Simulation summary

crystal	space group	system	method	remark	result
tetragonal (P42/nmc) HfO2 with Er on 12.5% of the cation sites and compensating vacancies on 3.12% of the O sites	-	stress-free, one quasi-random Hf28Er4O62 cell	r²SCAN	the same calculation in r2SCAN+rVV10 missed its lab check; the tetragonal cell is distorted, and is tetragonal only on average	average clamped static dielectric constant 29.4; lowest principal low-frequency permittivity at constant strain, electronic plus ionic 26.7; second-largest principal static permittivity at constant strain 29.6; greatest principal value of the static relative permittivity tensor at zero strain change 31.8
cubic C (carbon)	Fd-3m, #227	Cl_C defect, in its lowest form at each charge	HSE	the spin is unsure	formation energy relative to the unstrained crystal at -1.5% hydrostatic volume strain, defect charge 0 520 meV; formation energy relative to the unstrained crystal at +1.5% hydrostatic volume strain, defect charge 0 -512 meV; ΔE_f at -2% biaxial strain in the (001) plane, lowest-energy defect orientation, q = 0 1132 meV; ΔE_f at +2% biaxial strain in the (001) plane, lowest-energy defect orientation, q = 0 -1311 meV; strain-induced shift in formation energy for the lowest-energy defect orientation, uniaxial stress along [110], -1% strain, q = 0 243 meV; strain-induced shift in formation energy for the lowest-energy defect orientation, uniaxial stress along [110], +1% strain, q = 0 -397 meV
IrAl(110)/O/IrAl(110) sandwich (CsCl-type IrAl, 3.2 O atoms per nm²)	-	listed from the bottom up, close-packed rows parallel	GGA-PBEsol	the same calculation in r2SCAN missed its lab check; an idealized interface; the parted faces rebuild	minimum work of separation 3.86 J m-2
rutile germanium oxide	-	nearest-neighbor H_i–V_Ge pair, charge -2, spin 1/2, about Cs symmetry, nucleus: H with 1 O at 0.98 Å, part of the defect, 2.95 Å from the atom with the most spin	PBEsol on HSE06 geometries	-	isotropic component of the ¹H hyperfine tensor -0.05 MHz; ¹H dipolar hyperfine coupling T (A∥ = a_iso + 2T) 1.43 MHz; atomic spin population (Voronoi partitioning) -0.001 electrons